Computed values

β-Si3N4(0001) surface with 6.0 NH2 groups and 6.0 NH groups per nm², etch step (*N)2(*NH)Si(SH) + HF(g) + H2O(g) → (*N)2(*NH)SiF + H2O(g) + H2S(g) (HF replacing SH, with H2O as the proton's relay), 1.50 nm² slab model by RPBE//r²SCAN+rVV10 (remark: not checked against measurements) -> co-adsorption energy of the two reactant molecules (negative if bound) -0.62 eV
silylated a-SiO2 (OSiMe3: 2.1 nm⁻², OH: 2.1 nm⁻²), etch step (*O)3Si(OH) + HF(g) + NH3(g) → (*O)2SiF(OH) + *OH + NH3(g) (HF breaking the Si-O back bond, with NH3 as the proton's relay), surface Si with pre-reaction bonds to O of 1.60, 1.61, 1.62 and 1.65 Å, of which the 1.61 Å one breaks, lateral cell area 1.45 nm² by HSE06-D3(BJ)//r²SCAN+rVV10 with a CCSD(T) cluster correction (remark: not checked against measurements; a proton is already shared or passed in the adsorbed state; one patch of a glass that a learned potential made; one site of one small amorphous model) -> co-adsorption energy of the two reactant molecules (negative if bound) -1.20 eV